{"formula": "a Si vacancy near the interface of SiO2 on 4H-SiC(11-20)", "case": "5.3 Å into the 4H-SiC from interface 2, at a site bonded to 4 C", "xc": "TASK", "remark": "one site in one model; the same calculation in HSE06 missed its lab check", "position of the -1/-2 charge transition level relative to the valence-band maximum of 4H-SiC [eV]": 1.93, "position of the -2/-3 charge transition level relative to the valence-band maximum of 4H-SiC [eV]": 2.51}